Formula, Symmetry, System, Functional, Remark, Result
gas-phase reaction Si(CH3)3(OCH(CH2N(CH3)2)(CH3)) → CH3N(CH3)CH2C(CH3)O + SiH(CH3)3, -, -, optB88-vdW//PBE0-D3(BJ), not checked against measurements, reaction enthalpy at 298 K 149.8 kJ mol⁻¹
the gas-phase dissociation Hacnac → CH3C(O)CHC(CH3)NH + CH3, -, parent molecule: 4-methylamino-3-penten-2-one, r²SCAN-D4//ωB97X-D3(BJ), not checked against measurements, dissociation energy at 0 K 3.14 eV
clean RuAl(110) slab, -, "surface Ru atom (bonded to 6 Al and 4 Ru, and to Sn of the adsorbate; level with the adsorbate-free surface's top heavy atom) beside intact adsorbed SnCl4, adsorbate coverage of 1.00 per nm²", r²SCAN on r²SCAN+rVV10 geometries, "partly dissociated, with a bond stretched by over 18%; at best metastable, as a reacted form is lower", initial-state Bader charge of Ru (no core hole) -2.03 e; q_Bader(Ru) with the core hole (hole charge included) -1.88 e
"one Mg atom on free-standing monolayer 1T-SnS2 with two S vacancies, one in each face and as close as they can be", -, -, RPBE on r²SCAN+rVV10 geometries, the same calculation in r2SCAN+rVV10 missed its lab check; may not be converged, "energy at the penetration transition state, referenced to the free atom -0.72 eV; energy change from an adatom on the pristine sheet to the transition state for crossing the sheet 1.02 eV"
single Li atom on suspended graphene with one C vacancy and N substituted at all 3 rim sites, -, TS for passing through the sheet, r²SCAN+rVV10, -, vertical distance from the sheet midplane 0.00 Å; Bader charge of Li 0.83 e; local magnetic moment on the Li atom from Hirshfeld partitioning 0.00 μ_B; total magnetisation 0 μ_B; d_min(Li–N) 1.62 Å; deformation energy of the sheet 0.58 eV
clean (0001) surface of ruthenium in comparison with amorphous SiO2 bearing 4.1 OH per square nanometer, -, "initial uptake of triethylaluminium after the inhibitor (dimethylamino)trimethylsilane (100 Pa; a layer with a one-molecule gap in each cell wherever it stays), 10 Pa precursor partial pressure", transition-state theory on r²SCAN+rVV10 (no better than guessing on published processes), "this method missed its lab check on sticking probabilities; first steps on ideal surfaces, not a film's selectivity; one patch of a glass that a learned potential made; the slab has a lower form; this approach missed its lab check on selectivity; uptake on Ru(0001) may be too high; uptake on SiO2 may be too high", log10 of the Ru(0001)/SiO2 uptake rate ratio at 150 °C 1.7; log10 of the Ru(0001)/SiO2 uptake rate ratio at 250 °C 2.6
NbPS, "Immm, No. 71", "structure optimized with r2SCAN, axes chosen so that c > b > a", GGA-PBEsol, -, "ballistic-limit conductance per cross-sectional area, current crossing the (111) plane 0.418 ×10¹⁵ S/m²"
gaseous GeH2Cl, -, name: chlorogermyl radical, r²SCAN-D4//ωB97X-D3(BJ), not checked against measurements, ionisation energy (vertical) 9.03 eV; adiabatic ionization energy (AIE) 8.11 eV; EA_v 1.42 eV; EA_ad 2.23 eV; vertical detachment energy of the anion 2.79 eV
missing O atom near the interface of amorphous HfO2 with amorphous InGa3Zn2O8, -, "d = 2.0 Å from interface 1 into a-HfO2, first shell 3 Hf / 1 Zn", HISS, one site in one model; one charge is only metastable; a charge may be bound only by the small cell; the same calculation in HSE06 missed its lab check, +1/0 trap level above the valence band edge of amorphous InGa3Zn2O8 4.80 eV
missing O atom near the interface of amorphous HfO2 with amorphous In3GaZn2O8, -, "at a depth of 0.4 Å in amorphous HfO2 from interface 1, with 2 Hf, 1 In and 1 Zn nearest neighbors", HSE, one site in one model, M_tot (spin) for charge state 0 0.00 μ_B; min. Zn-In distance across vacancy (charge state 0) 2.65 Å
aluminum, "Fm-3m, No. 225", "interstitial hydrogen diffusion, highest saddle point along the three-dimensional migration path, H with 3 Al in its first coordination shell", r²SCAN, "rough, from a coarse k-mesh", relaxation volume 3.3 Å^3
Al5Mo, "R-3c, No. 167", "randomly distributed substitutional Al on Mo sites, Mo-site fraction 38%, overall site fraction 6.2/100, no phonons, direction-averaged", PBEsol + Kubo-Greenwood, not checked against measurements, residual (zero-temperature) resistivity 100 μΩ·cm; specific residual resistivity of the defects ρ_0/c 16 μΩ cm per % of sites
H interstitial in amorphous In-Ga-Zn-O (In:Ga:Zn = 1:3:6), -, mean value over the sites, HISS, a learned potential made the glass; not checked against measurements, "minimum activation energy for a single proton jump to another O, charge state +1 0.80 eV"
the reaction HI* → H* + I* on Ru/Si-terminated CsCl-type RuSi(110), -, -, r²SCAN+rVV10//rev-vdW-DF2, not checked against measurements, "reaction energy relative to isolated adsorbed species, without coadsorbate interactions -1.32 eV"
gaseous Si(CH2SiMe3)(OMe)3, -, name: trimethoxy(trimethylsilylmethyl)silane, ωB97M-V//ωB97X-D3(BJ), not checked against measurements, ionisation energy (vertical) 9.81 eV; adiabatic IE to a weakly bound cationic complex of fragments 8.26 eV
the gas-phase dissociative electron attachment e⁻ + GeH2Ph → GeHPh + H⁻, -, -, PBE0-D3(BJ)//ωB97X-D3(BJ), not checked against measurements, 0 K thermochemical threshold energy 1.72 eV
the reaction CH3* → CH2* + H* on Si-terminated HfSi(210) (axes b < c < a), -, -, harmonic transition-state theory on r²SCAN+rVV10//rev-vdW-DF2, the same calculation in rev-vdW-DF2 missed its lab check on barriers, "log10(k_f/s⁻¹) at 200 °C 4.8; log10(k_f/s⁻¹) at 300 °C 6.3; log10(k_f/s⁻¹) at 400 °C 7.3; log10 k_b (s⁻¹ per site, unit coverages) at 300 °C 3.7"
HF adsorbed at the bare (100) facet of TaC, -, "adsorbed as the whole molecule, 0.78 per square nanometre", r²SCAN+rVV10, "at best metastable, as a reacted form is lower in r2SCAN+rVV10", net QTAIM charge of the adsorbate -0.09 e; Δφ upon adsorption 0.11 eV
copper dialuminide, "I4/mcm, No. 140", "substitutional-interstitial Ti-F pair (Ti on the Al site), modelled in a 96-site supercell of the θ phase", PBEsol on rescaled r²SCAN geometries, "not checked against measurements; the interaction reaches far, so further shells and periodic images may matter", maximum binding energy among the configurations examined (attraction positive) 0.166 eV
gaseous TiH2⁻, -, "quartet, anion of: titanium dihydride", ωB97M-V//ωB97X-D3(BJ), "the doublet is spin-contaminated, so the true gap may differ much; a ground state's spin is unsure", electronic energy of the doublet relative to the quartet 0.05 eV
reaction Ir(Me-amd)(CO)* → Ir(CO)* + Me-amd* on Ir(111), -, "Me-amd: N,N'-dimethylacetamidinate", harmonic transition-state theory on RPBE//rev-vdW-DF2, -, "log10(k_f/s⁻¹) at 200 °C 12.7; log10(k_f/s⁻¹) at 300 °C 12.8; log10(k_f/s⁻¹) at 400 °C 12.9; log10 k_b (s⁻¹ per site, unit coverages) at 300 °C 10.4"
N vacancy close to the Si3N4/GaN interface for the two polar orientations of GaN, -, "interface 2, GaN (000-1) (N face)/amorphous Si3N4, d = 4.0 Å into the Si3N4, site bonded to 3 Si atoms", HSE, one site in one model, M_tot (spin) for charge state +1 0.00 μ_B; smallest Si-Si interatomic distance across the vacant site (charge state +1) 2.57 Å
hydrogenated amorphous silicon nitride (SiN:H) with 20% H (modelled as Si44N62H26), -, "reaction Si-N + H2 → Si-H + H-N of one molecule with one Si-N bond, at one 1.78 Å bond picked for a low product, with the attacked Si bonded to 4 N, and the leaving N to 3 Si at angles of 124° and 124° to the bond", PBE0-D3(BJ) on r²SCAN+rVV10 geometries, "barely checked against measurements; the glass is a bond-switching model; other bonds change too; probably about 0.2 eV too low, to judge by coupled cluster on molecules", energy of the activated complex relative to the free gas and the bare glass 1.14 eV; barrier to reaction from the molecule's energetically most favourable state beside the bond 1.16 eV
amorphous In-Ga oxide (In:Ga = 1:1), -, "O atom (bonded to 2 In and 1 Ga; 3.23 Å from the defect) at interstitial H (charge +1; as a hydroxyl; nearest metals In at 2.6 Å, In at 2.7 Å, In at 2.7 Å, In at 3.0 Å and Ga at 3.0 Å)", r²SCAN, such values missed their lab check; a learned potential made the glass; includes a lasting rearrangement of the glass, ¹⁷O quadrupolar coupling constant C_Q 5.56 MHz; electric field gradient asymmetry parameter 0.21